{"formula": "LiAgGe2", "sg": "P-6m2", "xc": "HSE12", "theoretical energy gap [eV]": 0.53}